DFT results

(101) surface of α-cristobalite SiO2 with 4.9 Q³ silanols/nm², loss peak (mostly the O-H stretch of weakly hydrogen-bonded OH bonded to Si) in the infrared difference spectrum (after less before, reacting groups only, field normal to the surface, 20 cm-1 line width) of the step O-HfCl3* + H2O2 → O-HfCl2(OOH)* + HCl (earlier: HfCl4 binds at O-H and loses Cl as HCl), in-plane cell area of 1.6 nm² / r2SCAN+rVV10 (remark: not checked against measurements; the product may have lower forms) / loss of infrared intensity per cell, expressed as that of a single line of equal height 79 km/mol